Computed values

| Crystal | Symmetry | Case | Theory | Remark | Calculated band-gap energy [eV] | observed |
|---|---|---|---|---|---|---|
| rhombohedral RaNiCl₆ | R3̄m | - | HSE | - | 1.4 | - |
| orthorhombic Nb₄ReMo | Cmmm | at 3 GPa | r²SCAN | - | 0.0 | - |
| monoclinic Sn₂Pt₂S₃Se₅ | Pm | - | HSE | - | 0.9 | - |
| Ba4Pd | Pm-3m | on the lattice of Ba4Ni | HSE | - | 0.0 | - |
| triclinic C₁₂H₁₈P₂O₅ | P1 | at 1.5 GPa | CAM-B3LYP | - | 5.0 | - |
| C6H6N2O5 | P21/c | - | r2SCAN+rVV10 | - | 2.7 | - |
| trigonal In₅AlP₄As₂ | P3m1 | - | HSE | - | 1.0 | - |
| tetragonal Sr₃ScPt₄ | P4/mmm | - | HSE03 | - | 0.0 | - |
| tetragonal CrRhPtPd | P4mm | +1.5% biaxial strain in the (100) plane | HSE | - | 0.0 | - |
| Ca2Ge | Fm-3m | - | HSE06@PBE | - | 1.1 | - |
| rhombohedral Tl₃AsS₃ | R3m | - | LAK | - | 1.5 | - |
| tetragonal Ba₄AsTe₂I | I4/mmm | on the lattice of Ba4SbTe2I | GW (G0W0 from r2SCAN) | - | 1.8 | - |
| monoclinic C₁₄H₈N₂ | P2₁ | at 3 GPa | LDA | doubtful: this method may have relaxed the cell to another structure than the given one | 2.1 | - |
| orthorhombic Sr₄SeTe₃ | Cmmm | - | LDA | - | 1.7 | - |
| cubic Pb₂CdSeO₆ | Fm3̄m | - | r²SCAN | - | 1.0 | - |
| rhombohedral LiClF₆ | R3̄ | - | r²SCAN | - | 3.3 | - |
| monoclinic TaTiSi₃C₅ | Cm | +1% uniaxial strain along [001] | r²SCAN | - | 0.0 | - |
| monoclinic Zr₂WCr₂Mo | C2/m | - | rVV10 | - | 0.0 | - |
| triclinic C₇H₆ClNO₄S | P1̄ | - | HSE06+D3(BJ) | - | 3.7 | - |
| tetragonal ZrNbGe | P4/nmm | - | HSE | - | 0.0 | - |
| monoclinic MoMn₃B₄ | Pm | - | GGA-PBEsol | - | 0.0 | - |
| rhombohedral TaSe₂ | R3̄m | +2.4% uniaxial strain along [1-100] | HSEsol | - | 0.0 | unstrained TaSe2 (2H, P63/mmc): band gap 0 eV (a metal, no gap) |
| rhombohedral Hf₄IrNi₃ | R3̄m | on the lattice of Ti4IrNi3 | HSE | - | 0.0 | - |
| YI₃ | - | 2D form | HSE | - | 2.9 | - |
| monoclinic FeO₄ | C2/c | at 1.5 GPa | GW (G0W0 from r2SCAN) | - | 2.8 | - |
| MnGe3Te4 | R-3m | - | PBEsol+SOC | doubtful: the gap is so narrow that the bands may be crossed or inverted | 0.0 | - |
| trigonal NbMo₂S₃Se₃ | P3m1 | +1% uniaxial strain along [1-100] | HSE06+D3(BJ) | - | 0.0 | - |
| rhombohedral NiCdF₆ | R3̄ | -1% uniaxial strain along [0001] | HSE | - | 3.9 | - |
| InAl3S4 | P63mc | - | HSE06+D3(BJ) | - | 2.1 | - |
| tetragonal Sr₂FeAsO₆ | I4/m | spins alternating (001) planes | GW (G0W0 from r2SCAN) | doubtful: differences from other cells or methods may come from unequal k-meshes, smearings or other settings | 2.8 | - |
| rhombohedral Ba₃ZnSe₄ | R3̄c | - | HSE | - | 2.7 | - |
| orthorhombic TaWO₄ | Pmn2₁ | - | SCAN | - | 0.0 | - |